First-principles data

[LDA] dicobalt silicide (Fm-3m): density of states within about 0.2 eV of the Fermi level = 1.455 states/eV per atom, mean Fermi velocity = 2.943 10⁵ m/s, spin polarisation near the Fermi level = -29.25 %, largest spin moment on one atom = 0.214 μB
[r2SCAN] HAsSe3 (R-3), lattice fixed to that of HAsS3: density of states within about 0.2 eV of the Fermi level = 0.391 states/eV per atom
[optB88-vdW] NbWTe4 (P-6m2): density of states within about 0.2 eV of the Fermi level = 0.548 states/eV per atom
[PBEsol] Ni3AgAl4 (Cmmm), biaxial ε∥ = +0.75%, (001) plane: density of states within about 0.2 eV of the Fermi level = 0.321 states/eV per atom, mean in-plane stress, positive in tension = 1.505 GPa
[PBEsol] manganese nickel nitride (Pm-3m) (remark: doubtful): density of states within about 0.2 eV of the Fermi level = 1.018 states/eV per atom
[PBEsol] Pd5InSn (R3m): density of states within about 0.2 eV of the Fermi level = 0.521 states/eV per atom
[WC] CoPtNi6 (Fm-3m): density of states within about 0.2 eV of the Fermi level = 1.513 states/eV per atom, spin polarisation near the Fermi level = -77.83 %, largest spin moment on one atom = 1.854 μB
[LDA] Zr3CN2 (Immm), +2% axial strain along [001] at fixed cross-section: density of states within about 0.2 eV of the Fermi level = 0.290 states/eV per atom